DFT results

Task: estimate the r²SCANh result for Al2BP3 (space group I-4m2).
Answer: theoretical lowest direct band-gap energy E_dir 1.904 eV

Q: What does DD-r²SCANH give for SnGe3O4 (space group P1) (biaxially strained by +0.75% in the (001) plane)?
A: The theoretical lowest direct band-gap energy E_dir is 3.180 eV.